{"formula": "Hf2ZrV2Se10", "sg": "#12", "xc": "HSE06+D3(BJ)", "magnetic moment [μB per atom]": 0.18}
{"formula": "In3Ga2PSb4", "sg": "Imm2", "case": "(100) surface, 6.6 Å film", "xc": "GGA-PBEsol", "density of states within about 0.2 eV of the Fermi level [states/eV per atom]": 0.099}
{"formula": "(100)-oriented BaAg4Sb2 surface", "sg": "#136", "case": "12.7 Å film", "xc": "r2SCAN+SOC", "remark": "doubtful: it includes the strain energy of another functional's geometry", "surface energy [J/m²]": 0.54}
{"formula": "(100)-oriented Nb3MoRu2 surface", "sg": "#65", "case": "8.9 Å film", "xc": "LDA", "remark": "doubtful: it includes the strain energy of another functional's geometry", "surface energy [J/m²]": 2.91}